cubic WCr3 (Fm-3m), (110) slab, thickness t = 6.2 Å | PBEsol+SOC (remark: doubtful) | electron work function 4.95 eV
monoclinic SrMg3Cu (P21/m), (110) slab, thickness t = 8.1 Å | HISS | electron work function 3.04 eV
orthorhombic Sr3Ga4 (Immm), (010) slab, thickness t = 4.7 Å | DFT (PBEsol) | electron work function 2.15 eV
trigonal IrRhCoCu (P3m1), (11-20) slab, thickness t = 7.9 Å | optB88-vdW | electron work function 4.38 eV
monoclinic TaNi5 (C2/m), (110) slab, thickness t = 12.8 Å | vdW-DF3-opt2 | electron work function 5.09 eV
tetragonal Ca2Pd3 (P4/mbm), (100) slab, thickness t = 10.5 Å | r2SCAN+rVV10+SOC | electron work function 3.14 eV
tetragonal AuCu2 (I4/mmm), (110) slab, thickness t = 8.6 Å | DFT (PBEsol) | electron work function 5.04 eV
tetragonal Hf4TaN4 (I4/m), (101) slab, thickness t = 11.4 Å | N12 | electron work function 3.05 eV